DFT results

[r2SCAN's bands with HSE06+D3's correction to the gap (without spin-orbit coupling)] PbSnI₄ (space group P2₁/m, #11), temperature: 300, doping: 20: calculated Eg of the input bands (negative values indicate overlap) = 1.88 eV